Calculated properties

Ta3Ge2Si4 in C2, (001) surface, 20.0 Å thick layer | PBE | surface energy σ 2.0 J/m2
HAlO2 in Pmn21, neutral H interstitial, 32-atom cell | HSE06@PBE | calculated electronic gap between occupied and empty levels 3.329 eV | net spin magnetisation per cell 1 μB | maximum local spin moment 0.254 μB
GeSiN2O in P21, S substituting for N (next to 2 Ge and 1 Si), 25% S | LDA | calculated maximum bandgap in the neighbourhood of the Fermi energy 1.626 eV | calculated electronic gap between occupied and empty levels 0.000 eV
MgFeO2 in R-3m, neutral point defect O_{i}, 28 atoms per supercell | PBE | largest atomic shift in the host crystal 0.465 angstrom
Fe2PtPd in Pmmm | vdW-DF | density of states within about 0.2 eV of the Fermi energy 0.632 states/eV per atom | average Fermi velocity 4.444 10⁵ m/s | degree of spin polarisation around EF -50.65 % | maximum local spin moment 2.922 μB
NaLiTa2O6 in R3 | PBEsol | elastic stiffness constant C44 23.42 GPa | maximum zone-centre vibrational frequency of the computational cell 783.6 cm^-1 | Poisson's ratio from the Hill-averaged bulk and shear moduli 0.300 | polycrystalline longitudinal elastic wave velocity vl 4.536 km/s | vt (polycrystal) 2.423 km/s | elastic-constant Debye temperature TD 351.8 K
W2MoSi5Ge in C2 | PBEsol | ΔE_mix vs. C222 W2MoSi6 and C222 W2MoGe6 14.44 meV per atom
HfTa3 in Cmmm, (010) surface, 7.1 Å film | PBEsol | surface energy σ 2.3 J/m2
WMo2Si6 in C222, (001) surface, 19.8 Å film | PBEsol | mean nearest-neighbour distance 2.517 angstrom | extent of the slab's atomic coordinates along the surface normal 17.61 angstrom | shortest interatomic distance 2.427 angstrom
anatase hafnia, (100) surface, 4.0 Å thick layer | PBE | ionization energy 7.1 eV
NbW3 in Cmmm, (010) surface, 9.0 Å thick layer | PBE | vacuum work function 4.7 eV
MgCdS2 in R-3m, (11-20) surface, 11.4 Å thick layer | PET-MAD-S 1.6 (machine-learned potential) | surface energy σ 0.9 J/m2
HfSnO4 in Cmmm | PBEsol | cell length a 6.772 angstrom | unit cell dimension b 6.824 angstrom | unit-cell edge length c 3.197 angstrom
K2Na2H4SeS3 in Cm | mBJ | conduction-band effective mass 0.60 m_0
Cd2InGa3O8 in R-3m | PBEsol | density 6.655 g/cm3 | mean nearest-neighbour distance 2.046 angstrom | cell length a 6.133 angstrom | unit-cell edge length c 15.55 angstrom | average distance d_avg from Cd to the 4 nearest atoms 2.161 angstrom
Al2PAs in R-3m, (11-20) surface, 12.7 Å film | RPBE | density of states within about 0.2 eV of the Fermi energy 0.331 states/eV per atom